First-principles data

monoclinic CsBiO2 (space group P2_1/c)
functional: r2SCAN meta-GGA
electronic dielectric constant: 3.97

Sr4Ta2O9 (space group P321)
functional: HSE06 hybrid DFT
electronic dielectric constant: 3.53
frequency of the softest optical mode at the Brillouin-zone center: 69 cm⁻¹
ω_max(Γ) with LO–TO splitting: 838 cm⁻¹

Zn4Te3S (space group P-43m)
functional: r2SCAN meta-GGA
electronic dielectric constant: 7.31

cubic RbNa2As (space group Fm-3m)
functional: r2SCAN meta-GGA
electronic dielectric constant: 6.67
frequency of the softest optical mode at the Brillouin-zone center: 86 cm⁻¹
ω_max(Γ) with LO–TO splitting: 171 cm⁻¹

K2CoTe2 (space group Ibam)
functional: PBEsol+U
electronic dielectric constant: 5.67
frequency of the softest optical mode at the Brillouin-zone center: 46 cm⁻¹
ω_max(Γ) with LO–TO splitting: 210 cm⁻¹

trigonal Mn3O(CN2)2 (space group P-3m1)
functional: PBE+U
electronic dielectric constant: 4.61
frequency of the softest optical mode at the Brillouin-zone center: 45 cm⁻¹
ω_max(Γ) with LO–TO splitting: 2189 cm⁻¹

monoclinic SnCl2 (stannous chloride) (space group P2_1/c)
functional: r2SCAN meta-GGA
electronic dielectric constant: 4.25

hexagonal LiCN (lithium cyanide) (space group P6_3mc)
functional: r2SCAN meta-GGA
electronic dielectric constant: 2.18
frequency of the softest optical mode at the Brillouin-zone center: 63 cm⁻¹
ω_max(Γ) with LO–TO splitting: 2158 cm⁻¹

trigonal BaPa2O6 (space group P-3m1)
functional: r2SCAN meta-GGA
electronic dielectric constant: 4.84
frequency of the softest optical mode at the Brillouin-zone center: 87 cm⁻¹
ω_max(Γ) with LO–TO splitting: 715 cm⁻¹